First-principles data

| Formula | System | Method | Remark | Result |
|---|---|---|---|---|
| monoclinic ZrO2 | vacant O site paired with an Al-on-Zr substitution, in its lowest form at each charge | DD-r2SCAN | a doubtful electronic state; not checked against measurements | relaxation volume (charge 0) -2.4 Å³ |
| 7.6×10²⁰ cm⁻³ Ga-doped SiC (polytype 3C, F-43m, C-site dopant fraction 1.56%) | periodic array of neutral dopants, at the undoped r2SCAN lattice, no spin-orbit coupling | LAK on r2SCAN geometries | not checked against measurements | magnetic moment per dopant 1 μB; magnetic moment on Ga 0.25 μB; magnetic moment on Ga's neighbors 0.17 μB |